Simulation summary

DFT-PBE predicts that Cr2AgK2RbO8 in P-3m1 (remark: doubtful) has a conduction-band effective mass of 3.11 m_0.
DFT-PBEsol predicts that thallium arsenic selenide in R3m (remark: doubtful: the gap is so narrow that the bands may be inverted) has a conduction-band effective mass of 0.21 m_0.